bare a-HfO2, surface Hf atom (bonded to 5 O, and to Br of the adsorbate; 1.7 Å below the adsorbate-free surface's top heavy atom) beside reacted HBr (split into Br (on Hf) and H (on O)), coverage 0.84 per nm²; r2SCAN+rVV10 (remark: one small patch, and a learned potential made the glass; other products may be lower); shortest bond length Hf-O: 2.04 Å; longest bond length Hf-O: 2.21 Å; bond length Hf-Br (to the adsorbate): 2.55 Å